Within rev-vdW-DF2, the band of the torsion of BH2 bonded to Si (one mode per cell) at the reacting site after the step BH3(g) → BH2* + H* (at the two atoms of one dimer (bare Si and bare Si)) on bare Si(001) slab with the (2×1) reconstruction (cell area 2.4 nm²) (remark: not checked against measurements; the product may have lower forms) is found to have a surface-normal component of the infrared intensity per cell of 0.0 km/mol. Within PBEsol, the band of the bend of OH bonded to Si (the lower in wavenumber of 2 such; one mode per cell) at the reacting site after the step O-HfCl3* + H2O → O-HfCl2(OH)* + HCl (earlier: HfCl4 binds at O-H and loses Cl as HCl) on hydroxylated α-cristobalite SiO2(101) (single silanols, 4.9 OH/nm²) (cell area 1.6 nm²) (remark: not checked against measurements; the product may have lower forms; less sure, as it couples to atoms that were held; rough, from few k-points) is found to have an infrared band strength per cell, summed over the two in-plane axes of 40 km/mol.